compound  symmetry  system  method  remark  result
monoclinic ZrO2  P21/c  Hf on Zr's site next to interstitial H, charge +1, C1 symmetry, local vibrational mode: the highest of 2, mainly a stretch of O-H  r²SCAN  -  fraction of the mode's kinetic energy localized on the defect's H atom 0.94; mode kinetic energy fraction on O at 0.98 Å from the defect's H 0.06
α-quartz SiO2  #154  Al at the Si position complexed with C at the Si position (AlSi–CSi), charge -1, C1 symmetry, local vibrational mode: the 2nd highest of 5, in a phonon gap  r²SCAN  -  mode kinetic energy fraction on O at 1.43 Å from the defect's C 0.33; fraction of the mode's kinetic energy localized on the defect's C atom 0.23; mode kinetic energy fraction on O at 1.41 Å from the defect's C 0.14; normalised kinetic energy distribution (KED) weight of the Si atom contributing more to the mode out of 2 nearby 0.12; normalised kinetic energy distribution (KED) weight of the Si atom contributing less to the mode out of 2 nearby 0.03; angle between the c axis and the displacement of the defect C atom 59 °
ferroelectric orthorhombic HfO2  -  Si at the Hf position complexed with an interstitial H atom (Si_Hf–H_i), charge -1, C1 symmetry, local vibrational mode: the 2nd highest of 6, a bend or wag of H across its bond to Si  r²SCAN  -  fraction of the mode's kinetic energy localized on the defect's H atom 0.83; mode kinetic energy fraction on O at 1.64 Å from the defect's Si 0.07; mode kinetic energy fraction on O at 1.67 Å from the defect's Si 0.05
wurtzite ZnO  -  Al at the Zn position complexed with N at the O position (AlZn–NO), charge 0, Cs symmetry, local vibrational mode: the 2nd highest of 9  r²SCAN  -  fraction of the mode's kinetic energy localized on the defect's Al atom 0.35; fraction of the mode's kinetic energy on an O atom 1.81 Å from the defect's Al (larger fraction of 2 such atoms) 0.35; mode kinetic energy fraction on O at 1.81 Å from the defect Al atom (lower value of 2 such neighbors) 0.19; angle between the c axis and the displacement of the defect Al atom 84 °
cubic diamond (C)  -  native C interstitial complexed with an interstitial H atom (C_i–H_i), charge -1, Cs symmetry, local vibrational mode: the 6th highest of 7 found about its light atoms, an asymmetric C-C-C stretch  r²SCAN  -  fraction of the mode's kinetic energy localized on the defect's C atom 0.52; fraction of the mode's kinetic energy on one C atom 1.44 Å from the defect C (larger fraction of 2 such atoms) 0.22; mode KE fraction on a C neighbor at 1.44 Å from the defect C (lower value of 2 such neighbors) 0.20; angle between ⟨110⟩ and the displacement of the defect C atom 1 °
4H-SiC  P63mc  O on C's site next to interstitial H, 4H polytype, charge +1, C1 symmetry, local vibrational mode: the 3rd highest of 4, a bend or wag of H across its bonds to Si and Si  r²SCAN  the structure may be metastable in r2SCAN; may lie within the host's longitudinal optical band  fraction of the mode's kinetic energy localized on the defect's H atom 0.59; normalised kinetic energy distribution (KED) weight of the C atom contributing more to the mode out of 2 nearby 0.17; normalised kinetic energy distribution (KED) weight of the C atom contributing less to the mode out of 2 nearby 0.16; angle between the c axis and the displacement of the defect H atom 47 °
diamond-cubic Ge  #227  substitutional N complexed with substitutional Si (NGe–SiGe), at the measured lattice, charge +1, C3v symmetry, local vibrational mode: the highest of 4, shared by the defect's N and Si  r²SCAN  -  fraction of the mode's kinetic energy localized on the defect's N atom 0.75; fraction of the mode's kinetic energy localized on the defect's Si atom 0.23; angle between ⟨111⟩ and the displacement of the defect N atom 0 °
C-type Y2O3  -  Si at the Y position (SiY), charge +1, C2 symmetry, local vibrational mode: the 3rd highest of 4  r²SCAN  -  fraction of the mode's kinetic energy localized on the defect's Si atom 0.41; KE(O)/KE(mode) for O at 1.69 Å from defect Si (maximum over 4 such atoms) 0.23; proportion of the vibrational mode's kinetic energy carried by an O neighbour 1.69 Å away from the Si of the defect (2nd greatest share of 4 such neighbours) 0.19; proportion of the vibrational mode's kinetic energy carried by an O neighbour 1.69 Å away from the Si of the defect (3rd greatest share of 4 such neighbours) 0.05; E_kin(atom)/E_kin(mode) for O at 1.69 Å from the defect Si (rank 4 of 4 such atoms, largest share first) 0.05; angle between ⟨100⟩ and the displacement of the defect Si atom 15 °
bixbyite In2O3  Ia-3  Si on In's site next to interstitial H, charge +2, C1 symmetry, local vibrational mode: the highest of 7, mainly a stretch of O-H  r²SCAN  -  fraction of the mode's kinetic energy localized on the defect's H atom 0.94; mode kinetic energy fraction on O at 0.98 Å from the defect's H 0.06; angle between ⟨111⟩ and the displacement of the defect H atom 9 °
ordered Hf0.5Zr0.5O2  #7  interstitial N atom (N_i), polar orthorhombic phase, Hf and Zr in alternate (001) planes, charge 0, at a 3-fold site of O, C1 symmetry, local vibrational mode: the only one, mainly a stretch of O-N  r²SCAN  -  fraction of the mode's kinetic energy localized on the defect's N atom 0.57; mode kinetic energy fraction on O at 1.35 Å from the defect's N 0.42
α-Al2O3  -  C at the Al position complexed with a native O interstitial (C_Al–O_i), charge +1, C1 symmetry, local vibrational mode: the highest of 4, mainly a stretch of O-C  r²SCAN  -  fraction of the mode's kinetic energy localized on the defect's C atom 0.73; mode kinetic energy fraction on O at 1.38 Å from the defect's C 0.14; mode kinetic energy fraction on O at 1.42 Å from the defect's C 0.02; angle between the c axis and the displacement of the defect C atom 70 °
beta-Si3N4  -  N on the Si site (NSi), charge +2, Cs symmetry, local vibrational mode: the highest of 4  r²SCAN  -  fraction of the mode's kinetic energy localized on the defect's N atom 0.58; squared amplitude of the normalized mass-weighted eigenvector on one N atom at a distance of 1.35 Å from the defect N 0.16; squared amplitude of the normalized mass-weighted eigenvector on one N atom at a distance of 1.36 Å from the defect N 0.05; squared amplitude of the normalized mass-weighted eigenvector on one N atom at a distance of 1.37 Å from the defect N 0.05; angle between the c axis and the displacement of the defect N atom 89 °
diamond cubic Si  -  substitutional Sb complexed with an interstitial C atom (Sb_Si–C_i), charge -1, Cs symmetry, local vibrational mode: the highest of 3  r²SCAN  -  fraction of the mode's kinetic energy localized on the defect's C atom 0.83; squared amplitude of the normalized mass-weighted eigenvector on a Si atom 1.79 Å from the defect C 0.08; squared amplitude of the normalized mass-weighted eigenvector on a Si atom 1.77 Å from the defect C 0.07; angle between ⟨110⟩ and the displacement of the defect C atom 9 °
zincblende AlAs  -  O at the As position complexed with an interstitial H atom (O_As–H_i), charge 0, Cs symmetry, local vibrational mode: the 2nd highest of 10 found about its light atoms, a bend or wag of H across its bonds to Al and Al  r²SCAN  further local modes may be missing  fraction of the mode's kinetic energy localized on the defect's H atom 0.93; fraction of the mode's kinetic energy localized on the defect's O atom 0.05; angle between ⟨100⟩ and the displacement of the defect H atom 20 °
wurtzite GaN  #186  interstitial H atom complexed with a native N interstitial (H_i–N_i), charge +1, C1 symmetry, local vibrational mode: the 4th highest of 7, a bend or wag of H across its bond to N  r²SCAN  -  fraction of the mode's kinetic energy localized on the defect's H atom 0.95; fraction of the mode's kinetic energy localized on the defect's N atom 0.04; angle between the c axis and the displacement of the defect H atom 35 °
ZnGaInO4  #10  interstitial F atom complexed with an interstitial H atom (F_i–H_i), Ga and Zn ordered in rows, charge 0, C1 symmetry, local vibrational mode: the 5th highest of 6  r²SCAN  -  fraction of the mode's kinetic energy on an O atom 2.31 Å from the defect's F (larger fraction of 2 such atoms) 0.65; fraction of the mode's kinetic energy localized on the defect's F atom 0.08; mode kinetic energy fraction on O at 2.31 Å from the defect F atom (lower value of 2 such neighbors) 0.06; mode kinetic energy fraction on O at 0.97 Å from the defect's H 0.06; fraction of the mode's kinetic energy localized on the defect's H atom 0.04